{"compound": "monoclinic hafnia", "system": "Al(Hf)-Y(Hf) pair, charge -1, spin 1/2, about C1 symmetry, nucleus: Hf with 7 O at 2.03 to 2.28 Å, 3.71 Å from the atom with the most spin", "method": "DD-PBE0 on HSE06 geometries", "remark": "this charge is never the stable one", "net spin on the atom (in its Voronoi cell) [electrons]": 0.000}
{"compound": "amorphous indium-gallium oxide (2:1 In:Ga)", "system": "O atom (bonded to 2 In and 1 Ga; 3.19 Å from the defect) at an O vacancy with one H 2.6 Å away (charge -1; as H on metal; the missing O was bonded to 2 In and 1 Ga; the metals nearest to the vacant site are In at 1.4 Å, In at 1.9 Å, Ga at 2.2 Å, In at 3.4 Å and In at 3.4 Å)", "method": "LAK on r2SCAN geometries", "remark": "such values missed their lab check; a learned potential made the glass; metals trap two of the electrons, and in HSE06 such forms are almost never as stable as charge +1", "quadrupole coupling C_Q of ¹⁷O [MHz]": 3.64}
{"compound": "short-circuited IrAl(001)/Al₀.₆₇Sc₀.₃₃N(0001)/IrAl(001) capacitor with a wurtzite film and Ir-terminated electrodes", "system": "8 cation planes thick, ordered alloy with zigzag chains of the rarer cation, CsCl-type IrAl strained to fit the film, abrupt single-domain model, polarized from bottom to top, with one N moved from the film's outermost layer into the electrode at the bottom interface, one per 83 Å², neutral cell, planes counted from the interface that the polarization points away from", "method": "r2SCAN+rVV10", "remark": "not checked against measurements; the electrode is strained by up to 5.7%", "mean cation Bader charge in cation plane 1 [e]": 2.18, "mean cation Bader charge in cation plane 2 [e]": 2.23, "mean cation Bader charge in cation plane 3 [e]": 2.23, "mean cation Bader charge in cation plane 4 [e]": 2.23, "mean cation Bader charge in cation plane 5 [e]": 2.23, "mean cation Bader charge in cation plane 6 [e]": 2.22}
{"compound": "α-cristobalite SiO2(101) with 4.9 single silanols per nm²", "system": "reaction O-InMe(dmp)* + NH3 → O-In(NH2)(dmp)* + CH4 (co-reactant's ligand exchange; following O-H* + InMe2(dmp) → O-InMe(dmp)* + CH4; the grafted In is bonded to one O of the surface; dmp = 3-dimethylaminopropyl), 1.63 nm² cell", "method": "HSE06-D3(BJ)//r2SCAN+rVV10", "remark": "r2SCAN+rVV10 missed its lab check on barriers; a higher saddle may lie on the way", "activation barrier (from the adsorbed state) [eV]": 1.38, "transition-state energy (relative to the separated reactants) [eV]": 0.67}
{"compound": "CH₃CH₂I(ads) → CH₃CHI(ads) + H(ads) on Ru(0001) at a Cl precoverage of 5.9 nm⁻²", "system": "slab cell with a surface area of 1.02 nm²", "method": "RPBE//rev-vdW-DF2", "remark": "the barrier may be too high, as the path starts above the reactants' lowest state; the clean surface's value is doubtful", "energy of the transition state less that on the clean surface, both relative to the gas [eV]": 1.33}
{"compound": "Si-O bond cleavage in Si(OH)₃-OH by H₃PO₄ in aqueous solution", "system": "1 M etchant, no further explicit water, associative path", "method": "ωB97M-V/C-PCM//B3LYP-D4", "remark": "this method missed its lab check", "Gibbs energy of the reactant complex relative to the separated reactants (25 °C) [kJ/mol]": 14.1, "Gibbs energy of the first transition state relative to the separated reactants (Si-O forms and H transfer, 25 °C) [kJ/mol]": 59.6, "Gibbs energy of the first intermediate relative to the separated reactants (adduct, 25 °C) [kJ/mol]": 34.9, "Gibbs energy of the second intermediate relative to the separated reactants (adduct, 25 °C) [kJ/mol]": 32.1, "Gibbs energy of the second transition state relative to the separated reactants (Si-O breaks, 25 °C) [kJ/mol]": 30.0, "Gibbs energy of the product complex relative to the separated reactants (25 °C) [kJ/mol]": 4.9}
{"compound": "amorphous InGaZnO4", "system": "reaction In-O + NH3 → In-NH2 + H-O of one molecule with one In-O bond, lowest found in a search over such bonds", "method": "r2SCAN on r2SCAN+rVV10 geometries", "remark": "barely checked against measurements; a learned potential made the glass; probably about 0.2 eV too low, to judge by coupled cluster on molecules; the search is unsure in glasses with a metal", "transition-state energy (relative to the free gas and the empty glass) [eV]": 1.02}
{"compound": "zinc-blende InP", "space_group": "F-43m", "system": "Re on In's site, net spin 2 μB at charge +2 and 1 μB at charge +1", "method": "HSE06 hybrid DFT", "remark": "from an extrapolated curve; such barriers missed their lab check, and real ones can be far lower", "classical capture barrier from the configuration-coordinate curves (electron capture at charge +2) [eV]": 2.02}
{"compound": "tungsten carbide", "space_group": "P6̄m2, #187", "system": "S bound to the W vacancy, S coordination: 2 C, incl. E_f(V_W) vs. elemental W, S source: H₂S, H₂ released", "method": "r2SCAN+rVV10 on rescaled r2SCAN geometries", "remark": "not checked against measurements", "solution energy (without zero-point energy) [eV]": 6.98, "solution energy (with zero-point energy from r2SCAN) [eV]": 6.90}
{"compound": "amorphous Ga-Zn oxide (Ga:Zn = 5:1)", "system": "O atom (bonded to 2 Ga and 1 Zn; 2.88 Å from the defect) (the higher in coupling of 2 such) at an O vacancy with one H 4.0 Å away (charge +1; as H on metal; the missing O was bonded to 3 Ga; the metals nearest to the vacant site are Ga at 1.7 Å, Ga at 2.1 Å, Ga at 2.4 Å, Ga at 3.0 Å and Ga at 3.4 Å)", "method": "LAK on r2SCAN geometries", "remark": "such values missed their lab check; a learned potential made the glass; includes a lasting rearrangement of the glass", "quadrupole coupling C_Q of ¹⁷O [MHz]": 5.70}
{"compound": "the reaction Zn(C2H5)(acac)* → Zn(C2H5)* + acac* on Pt(111)", "system": "acac: acetylacetonate", "method": "optB88-vdW//rev-vdW-DF2", "remark": "the same calculation in rev-vdW-DF2 missed its lab check; a bond is so stretched that an adsorbate may be little more than its pieces; a pose with a barely broken bond is lower", "activation barrier from the adsorbed reactant [eV]": 0.55}
{"compound": "amorphous In-Ga oxide (In:Ga = 3:1)", "system": "In atom (bonded to 5 O and 1 H; to 6 O without the defect; 2.04 Å from the defect) at interstitial H (charge -1; as H on metal; nearest metals In at 1.8 Å, In at 2.0 Å, Ga at 2.9 Å, In at 3.1 Å and In at 3.3 Å)", "method": "HSE06 on r2SCAN geometries", "remark": "such values missed their lab check, which had only other elements; a learned potential made the glass; usually not the lowest form at this charge", "quadrupole coupling C_Q of ¹¹⁵In [MHz]": -275}
{"compound": "gas-phase reaction e + NbF₅(PH₃) → NbF₄(PH₃) + F⁺ + 2e", "method": "CCSD(T)//ωB97X-D3(BJ)", "remark": "not checked against measurements", "thermochemical threshold energy at 0 K [eV]": 22.69}
{"compound": "first TS for cleaving the Si-N bond of a Si(NHSiH₃)(NH₂)₂-NH₂ silicon nitride cluster with HF in the presence of HCl, in aqueous solution", "system": "3 further explicit waters, etchant at 1 mol/L, its parts already together, associative path; at this point: Si-O forms", "method": "B3LYP-D4/C-PCM", "Si-N distance (bond to the leaving group) [Å]": 1.843, "magnitude of the imaginary frequency [cm-1]": 73, "Si-O distance (forming bond) [Å]": 2.548, "angle between the forming bond and the bond to the leaving group [degrees]": 168}
{"compound": "amorphous HfO2 on amorphous SiO2", "system": "Hf atom (bonded to 1 H at 1.90 Å and 6 O at 1.98 to 2.50 Å; bonded to the added H; 3.5 Å into the amorphous HfO2 from the interface) at interstitial H (charge -1; 2.9 Å into the amorphous HfO2 from the interface) in a stack", "method": "HSE06 ΔSCF", "remark": "atoms' shifts narrowly missed their lab check; one small model of the interface; includes a wider rearrangement of the stack; the frozen core made Hf's shifts 21% too large in test molecules", "core-level Hf 4f binding-energy shift (relative to the mean line inside the amorphous HfO2 without the defect) [eV]": -0.49}
{"compound": "adsorbed Cu monomer at a type-B step (triangular microfacet) on Ag(111)", "method": "transition-state theory on PBEsol with r2SCAN+rVV10's prefactor", "remark": "the same calculation in r2SCAN+rVV10 missed its lab check on barriers", "rate per path of hopping on the terrace (25 °C) [s⁻¹]": 6.7e+10}
{"compound": "a bilayer of ZrSSe (S-Zr-Se from the bottom) on ZrS2 sliding from AbC AcB to AbC BaC stacking", "system": "sites lettered from the bottom, anions in capitals, strained to a common lattice", "method": "rev-vdW-DF2", "remark": "not checked against measurements; sensitive to the choice of valence shells", "interlayer binding energy (in AbC BaC stacking) [meV/Å²]": 17.90, "sliding barrier (out of AbC BaC stacking) [meV per unit cell]": 12.39, "sliding barrier per area (out of AbC BaC stacking) [meV/Å²]": 1.053, "sliding barrier (out of AbC AcB stacking) [meV per unit cell]": 11.25, "peak interlayer shear stress (out of AbC BaC stacking) [MPa]": 244}
{"compound": "amorphous In-Zn oxide (In:Zn = 1:2)", "system": "O atom (neighbours Zn at 1.91 Å (which has 4 O), Zn at 1.92 Å (4 O), Zn at 1.92 Å (4 O), Zn at 2.10 Å (4 O); 2.66 Å from the defect) at an O vacancy with one H 2.9 Å away (charge -1; as H on metal; the missing O was bonded to 4 Zn; the metals nearest to the vacant site are Zn at 1.5 Å, Zn at 1.6 Å, Zn at 1.8 Å, Zn at 2.3 Å and Zn at 3.2 Å)", "method": "HSE06 on r2SCAN geometries", "remark": "such values missed their lab check; a learned potential made the glass; it may ionize in a larger cell; metals trap two of the electrons, and in HSE06 such forms are almost never as stable as charge +1; the sign means little, as η is near 1", "quadrupole coupling C_Q of ¹⁷O [MHz]": 2.18, "field-gradient asymmetry η": 0.87}
{"compound": "fluorinated α-Al₂O₃(11̄02) with 8.2 terminal and 8.2 bridging F per nm²", "system": "Cl atom (in Cl3Hf; bonded to Hf; one of 3 alike) of reacted HfCl4 (split into Cl3Hf (on F) and Cl (on Al)), adsorbate coverage of 0.82 per nm²", "method": "r2SCAN+rVV10", "remark": "the surface is metastable, as it has a lower form; other products may be lower", "bond length Cl-Hf [Å]": 2.29, "height above the adsorbate-free surface's top heavy atom [Å]": 2.3}
{"compound": "gas-phase ligand-exchange reaction RuOF₄ + SiH(CH₃)₃ → RuH(O)F₃ + SiF(CH₃)₃", "method": "transition-state theory with Eckart tunneling on ωB97M-V//ωB97X-D3(BJ)", "remark": "not checked against measurements; a lower saddle may exist", "log10 of the reaction probability per collision (100 °C, high-pressure limit)": -8.3, "log10 of the reaction probability per collision (200 °C, high-pressure limit)": -7.7, "log10 of the reaction probability per collision (300 °C, high-pressure limit)": -7.3, "log10 of the reaction probability per collision (400 °C, high-pressure limit)": -7.0}
{"compound": "elementary step AlH(CH₃)₂* → AlH(CH₃)* + CH₃* on θ-CuAl₂(001) (Al termination) precovered with 2.2 hexafluoroacetylacetonate (hfac) per nm²", "system": "1.83 nm² cell, hfac: hexafluoroacetylacetonate", "method": "rev-vdW-DF2", "remark": "this method missed its lab check on clean surfaces' barriers; the layer rearranges into a lower form than its reference; the surface itself rearranges; counts from the reactant's rearranged layer; the search may have missed a lower arrangement of the layer", "reverse activation barrier from the separately adsorbed products [eV]": 0.60}
{"compound": "polar orthorhombic (Pca21) HfO2 with Ho on 18.8% of the cation sites and compensating vacancies on 4.69% of the O sites", "system": "stress-free, one quasi-random Hf26Ho6O61 cell, single domain, axis 1 the long one and 3 along the polarization as counted from fluorite", "method": "HSE06 hybrid DFT", "remark": "not checked against measurements; the polar phase is strongly distorted", "piezoelectric constant d33 [pm/V]": -0.4, "piezoelectric constant d31 [pm/V]": 0.9, "piezoelectric constant d32 [pm/V]": -0.5, "piezoelectric constant d15 [pm/V]": 4.0, "piezoelectric constant d24 [pm/V]": 8.1, "piezoelectric constant d33,f of a clamped film (along c) [pm/V]": -0.25}
{"compound": "the first transition state in the aqueous cleavage of the Si-Si bond of SiH(OSiH3)2-SiH3 (a cluster model of silicon's native oxide) by HF with H3O⁺", "system": "3 further explicit waters, etchant at 1 mol/L, its parts already together, associative path; at this point: Si-F forms and 2 H transfers", "method": "ωB97M-V/SMD//B3LYP-D4", "Si-Si Wiberg bond order (bond to the leaving group)": 0.94, "intrinsic atomic orbital charge on the central Si [e]": 1.20, "intrinsic atomic orbital charge on the leaving Si [e]": 0.35, "Si-F Wiberg bond order (forming bond)": 0.24}
{"compound": "hydroxylated m-ZrO₂(1̄11) slab with 4.5 bridge-bonded OH per nm² of surface", "system": "C atom (in C6H17HfN2O; bonded to 2 H, N and C; one of 2 alike) of the adsorbed product of the step O-Hf(NEtMe)3* + H2O → O-Hf(NEtMe)2(OH)* + HNEtMe (earlier: Hf(NEtMe)4 binds at O-H and loses NEtMe as HNEtMe), adsorbate coverage of 0.75 per nm²", "method": "HSE06 ΔSCF on r2SCAN+rVV10 geometries", "remark": "not checked against measurements; the product may have lower forms", "core-level C 1s binding-energy shift (relative to C bonded to 2 H, N and C in gaseous Hf(NEtMe)4) [eV]": -0.49}